Calculated properties

compound, space group, system, theory, result
hexagonal Hf4AlC2Se, P-6m2, -, r2SCAN meta-GGA, unit-cell edge length a 3.349 Å; cell parameter along the c axis 13.35 Å
Pd8GaTe2, P-1, -, r2SCAN meta-GGA, unit-cell edge length a 4.268 Å; unit cell dimension b 6.631 Å; cell parameter along the c axis 7.430 Å; ρ 10.67 g/cm3; average nearest-neighbor distance ⟨d_NN⟩ 2.607 Å; shortest nearest-neighbor distance 2.559 Å
cubic TaIrSi, F-43m, "Ru_Ir, 1-in-16 replacement", r2SCAN meta-GGA, unit-cell edge length a 5.916 Å; average distance from the dopant site to its 8 nearest neighbors 2.536 Å; change in average atomic volume -0.081 %
rhombohedral Mg2TiIn3S8, R-3m, "Bi_Mg, 1-in-4 replacement", DFT (PBEsol), unit-cell edge length a 7.638 Å; cell parameter along the c axis 18.57 Å; average distance from the dopant site to its 4 nearest neighbors 2.645 Å; change in average atomic volume 3.409 %